First-principles data

single Nb atom on free-standing monolayer 1H-WSe₂ with a V_WSe6 vacancy complex (one W and its six Se neighbours missing) was studied in r2SCAN+rVV10 (remark: this method missed its lab check; the top is a crossing of two electronic states; includes a lasting relaxation of the sheet; the empty opening is metastable), where its energy at the penetration transition state, referenced to the free atom equals -7.68 eV, its formation energy of the pass-through transition state, referenced to bulk Nb equals -0.91 eV and its energy relative to an adatom on the pristine sheet at the transition state for passing through equals -5.98 eV.
Within HSE06, substitutional C on the O site neighboring substitutional C on the O site (C_O–C_O) in ordered Hf₀.₅Zr₀.₅O₂ (space group No. 7) (chemically ordered alloy, most stable configuration at every charge state) (remark: its two charges lie on unlike sites or axes; not checked against measurements) is found to have a CTL (0/-2) referenced to the valence band edge, cell volume changed hydrostatically by -1.5% of 4.077 eV, a CTL (0/-2) referenced to the valence band edge, cell volume changed hydrostatically by +1.5% of 4.089 eV, a defect level E(0/-2) − Ev, (001) biaxial strain of -2% of 3.740 eV, a defect level E(0/-2) − Ev, (001) biaxial strain of +2% of 4.416 eV, a Fermi level above EV at which the stable charge state changes between 0 and -2, at -1% strain under uniaxial stress along [100] of 4.036 eV and a Fermi level above EV at which the stable charge state changes between 0 and -2, at +1% strain under uniaxial stress along [100] of 4.126 eV.